## zinc-blende GaAs in F-43m, Ga on As's site next to O on As's site, in its lowest form at each charge
HSE results
minimum principal component of the elastic dipole tensor for q = 0 (positive = expansive): -10.9 eV
middle principal value of the elastic dipole tensor Pij at q = 0 (positive = expands the crystal): -7.4 eV
maximum eigenvalue of the elastic dipole tensor Pij for q = 0 (positive = expansive): 6.4 eV

## a free-standing (101) film of 6 cation layers cut from tetragonal (P42/nmc) Hf0.5Zr0.5O2, indexed on a 3.6 × 3.6 × 5.2 Å cell, Hf and Zr in alternate planes, 1×2 cell, bare, doped with 2 Y for Hf and 1 O vacancy per 90 Å² cell, dopants in the second cation layer at the face with the lower vacuum level before doping
PBEsol on r²SCAN+rVV10 geometries results
remark: not checked against measurements
solution energy relative to bixbyite Y2O3 and monoclinic HfO2: -0.674 eV per Y
doping-induced change in the vacuum-level step (face with the higher undoped vacuum level minus face with the lower): 0.29 eV

## β-Si3N4(0001) (NH2: 6.0/nm², NH: 6.0/nm²), reaction N-SiH2Cl* + N → N-SiHCl* + NH (hydrogen abstraction by a radical; following N-H* + SiH2Cl2 → N-SiH2Cl* + HCl; the grafted Si is bonded to one NH of the surface), 1.50 nm² cell
RPBE//r²SCAN+rVV10 results
remark: not checked against measurements; no other adsorption site was searched
initial-state adsorption energy ΔE_ads (negative if energetically favourable): 0.03 eV

## theta-Al2O3 in C2/m, interstitial H next to interstitial H, charge +1, spin 1/2, about C1 symmetry, nucleus: O with 4 Al at 1.82 to 2.00 Å, 2.25 Å from the atom with the most spin
DD-PBE0 on HSE06 geometries results
remark: this charge is never the stable one
isotropic ¹⁷O hyperfine constant A_iso: -23.3 MHz
electron–nuclear dipolar coupling constant T for ¹⁷O (A∥ = A_iso + 2T): -5.17 MHz
¹⁷O CQ: -0.88 MHz
integrated spin magnetization in the atom's Voronoi volume: 0.028 electrons

## CH2C(a) → CHC(a) + H(a) on the Ir(111) surface with a preadsorbed nitrogen density of 3.9 atoms/nm², 1.03 nm² cell
optB88-vdW//rev-vdW-DF2 results
remark: the same calculation in rev-vdW-DF2 missed its lab check on clean surfaces' barriers
forward barrier Ea,fwd, referenced to the adsorbed reactant: 1.73 eV
reverse reaction barrier with respect to separately adsorbed products: 0.80 eV
ΔETS relative to the clean surface (gas-phase reference for both): 0.63 eV

## amorphous In-Ga-Zn-O (In:Ga:Zn = 4:1:1), O atom (bonded to 4 In; 2.90 Å from the defect) at an O vacancy holding one H (charge +1; as H on metal; the missing O was bonded to 3 In and 1 Zn; nearest metals In at 2.2 Å, In at 2.3 Å, Zn at 2.5 Å, In at 2.6 Å and Ga at 3.3 Å)
LAK on r²SCAN geometries results
remark: such values missed their lab check; a learned potential made the glass
¹⁷O NMR quadrupolar coupling parameter C_Q: -1.51 MHz

## ZnTe (F-43m) with Ga on 3.12% of the Zn sites (5.6×10²⁰ cm⁻³), periodic array of neutral dopants, at the undoped r2SCAN+rVV10 lattice, no spin-orbit coupling
LAK on r²SCAN geometries results
remark: not checked against measurements; one dopant per cell can't show mixed charge states
number of free charge carriers in the host bands per impurity atom: 0.00

## diffusion of fluorine in bulk copper
GGA-PBEsol results
remark: the same calculation in r2SCAN missed its lab check
sum of migration energy and any defect formation energy: 1.21 eV

## amorphous oxide of Ga and Zn in the atomic ratio 1:1, Zn atom (bonded to 4 O at 1.92 to 2.14 Å), defect-free, quenched sample 4
HSE06 on r²SCAN geometries results
remark: such values missed their lab check; a learned potential made the glass
nuclear quadrupole coupling constant C_Q of ⁶⁷Zn: 31.4 MHz

## InP in F-43m, recoiling P atom, bonded to 4 In, 144-atom cell at 0 K, kicked along [0.75 0.4 1], 54° from pointing at a bonded neighbour, on a line that passes 1.4 Å from the P atom 3.9 Å ahead, one trajectory after a recoil of 10.9 eV
r²SCAN molecular dynamics results
remark: may be off, as a trajectory didn't conserve energy well
potential energy relative to the perfect crystal at 4.05 fs: 0.46 eV
potential energy relative to the perfect crystal at 5.44 fs: 0.77 eV
potential energy relative to the perfect crystal at 8.3 fs: 1.52 eV
potential energy relative to the perfect crystal at 11.28 fs: 2.29 eV
potential energy relative to the perfect crystal at 17.62 fs: 3.27 eV
potential energy relative to the perfect crystal at 26.07 fs: 4.05 eV

## hydroxylated monoclinic HfO2(-111), with 2.3 terminal OH and 2.3 bridging OH per nm², reaction O-H* + AlBr3 → O-AlBr2* + HBr (first ligand exchange), 1.31 nm² cell
r²SCAN+rVV10 results
remark: not checked against measurements; other bonds change too
energy of the separated products relative to the separated reactants: -2.07 eV

## amorphous oxide of Ga and Zn in the atomic ratio 1:2, Ga atom (bonded to 4 O; 2.10 Å from the defect) at an O vacancy (charge +2; the missing O was bonded to 1 Ga and 3 Zn; nearest metals Ga at 2.1 Å, Zn at 2.3 Å, Zn at 2.4 Å, Zn at 2.5 Å and Zn at 3.2 Å)
r²SCAN results
remark: such values missed their lab check; a learned potential made the glass
⁷¹Ga NMR quadrupolar coupling parameter C_Q: 29.4 MHz
EFG asymmetry parameter η: 0.84